DFT results

Compound & Symmetry & Theory & Formation energy per atom [eV/atom] \\
\hline
Ga6AlSb7 & R3m & PBEsol & -0.12 \\